* hexagonal GaN (P63mc) with Te substituting for 6.25% of the N atoms (2.7×10²¹ cm⁻³), periodic neutral impurities, r2SCAN lattice of the undoped host, spin-orbit coupling neglected: LAK on r2SCAN geometries (remark: not checked against measurements; its carriers are neither clearly free nor bound; the valence band edge is ill-defined) calculated mean energy of the Te p level in the gap (above the valence band edge) 0.67 eV, calculated bottom of the Te p level in the gap (above the valence band edge) 0.35 eV, calculated top of the Te p level in the gap (above the valence band edge) 1.16 eV, fractional occupation of the Te p impurity level within the gap 100 %, share on Te of the Te p level in the gap 39 %
* Te-doped 4H-SiC (P6₃mc, 0.781% of Si sites substituted, 3.8×10²⁰ cm⁻³), neutral dopants periodically arranged on hexagonal sites (4 C neighbors, symmetry 3m), undoped lattice constants from r2SCAN, SOC omitted: DFT (r2SCAN) (remark: not checked against measurements; another form is close in energy, and other methods may prefer it) calculated mean energy of the Te p level in the gap (above the valence band edge) 1.84 eV, calculated bottom of the Te p level in the gap (above the valence band edge) 1.60 eV, calculated top of the Te p level in the gap (above the valence band edge) 1.97 eV, fractional occupation of the Te p impurity level within the gap 100 %, share on Te of the Te p level in the gap 33 %